Calculations on an O atom (bonded to 1 In and 3 Zn; 2.97 Å from the defect) at an O vacancy (charge +2; the missing O was bonded to 1 In, 1 Ga and 1 Zn; nearest metals Ga at 2.1 Å, Zn at 2.1 Å, In at 2.5 Å, Ga at 3.0 Å and Zn at 3.4 Å) in amorphous InGaZnO$_{4}$ with LAK on r2SCAN geometries (remark: such values missed their lab check; a learned potential made the glass) yield a quadrupole coupling C_Q of ¹⁷O of 2.05 MHz.